[HSE06+D3(BJ)] Zr2SeTe3 (Pm, no. 6), 2D sheet, 1 layer: calculated band-gap energy = 0.00 eV
[HSE03] RbPdF6 (R-3m, no. 166), (11-20) surface plane, 11.6 Å film: calculated band-gap energy = 0.00 eV